Simulation summary

C on N's site with added H near the interface of pseudomorphic Al0.25Ga0.75N on GaN(0001) (4.2 Å into the GaN from interface 1, the Ga face, (0001), of GaN against Al0.25Ga0.75N) was studied in r2SCAN (remark: one site in one model; not checked against measurements), where its hydrogen binding energy relative to the interstitial 5.3 Å inside GaN, with the Fermi level at the valence band maximum of GaN (positive if bound) equals 0.76 eV, its binding energy of H (positive for bound) referenced to the H interstitial 5.3 Å deep in GaN, EF at midgap of GaN equals 1.18 eV and its ΔEb (positive if bound) with respect to H_i 5.3 Å deep in the GaN, EF = E_CBM(GaN) equals 0.97 eV.